{"formula": "Mo5Al", "sg": "Cmmm", "xc": "EAM (force field)", "remark": "without LO-TO splitting", "highest optical phonon frequency at Γ [cm^-1]": 301}